| crystal | symmetry | functional | V/N [Å^3/atom] |
|---|---|---|---|
| HfTiSi | P4/nmm | r2SCAN | 17 |
| LaYMo2N6 | Amm2 | r2SCAN | 14 |